Simulation summary

Within DFT-HSE06, interstitial Y in KY3F10 (space group Fm-3m) is found to have a (3+/2+) CTL above the VBM of 6.59 eV, a (3+/2+) CTL below the CBM of 2.57 eV, a (2+/+) CTL above the VBM of 7.17 eV, a (2+/+) CTL below the CBM of 1.99 eV, a (+/0) CTL above the VBM of 8.34 eV and a donor ionization energy (+/0) of 0.82 eV.
Within r2SCAN with HSE06 band edges, B<sub>Al</sub> in huntite-type holmium aluminum borate (remark: further charges may be stable) is found to have a ZPL position for hole capture by a center of charge -2 of 5.56 eV, a reorganization energy for hole capture by the q = -2 defect of 2.42 eV, a luminescence band maximum for radiative capture of a hole by the defect with charge -2 of 3.14 eV and a FWHM at 300 K of the luminescence from hole capture by a centre of charge -2 of 1.15 eV.
Within r2SCAN with HSE06 band edges, S<sub>In</sub> in InS<sub>6</sub>Sc<sub>3</sub> (space group R3) (in the growth regime where the defect forms most readily) is found to have a formation energy in the +1 charge state with the Fermi level at the valence band maximum of 1.20 eV, a formation energy in the 0 charge state with the Fermi level at the valence band maximum of 2.14 eV and a formation energy in the -1 charge state with the Fermi level at the valence band maximum of 3.11 eV.
The (110) surface of V4Zn5 (space group I4/mmm) (ending in V2Zn over V2Zn) was studied in DFT-r2SCAN, where its work function φ equals 4.33 eV.
A (110) slab of MgSe<sub>2</sub>Zn (space group Pmn2<sub>1</sub>) (MgSe2Zn termination above MgSe2Zn) was studied in r2SCAN+rVV10, where its direction-averaged surface stress (tensile positive) equals 0.1 N/m.
Within DFT-r2SCAN, a (110) slab of NTi<sub>2</sub>Zr (space group Cmmm) (half a layer of Zr termination above Ti) is found to have a shift of the outer Zr atoms toward the vacuum, relative to the slab midplane of -0.25 Å.
Cl<sub>O</sub> in Sr<sub>2</sub>V<sub>2</sub>O<sub>7</sub> (strontium pyrovanadate) (space group C2/m) (2c position, (x, y, z) = (0, 0, 0.5)) was studied in r2SCAN with HSE06 band edges (remark: further charges may be stable), where its FWHM at 300 K of the luminescence from hole capture by a centre of charge 0 equals 0.66 eV.
Mn on Pt's site in PtF4 (space group Fdd2) was studied in r2SCAN with HSE06 band edges, where its unpaired-spin count for q = 0 equals 3 and its unpaired-spin count for q = -1 equals 4.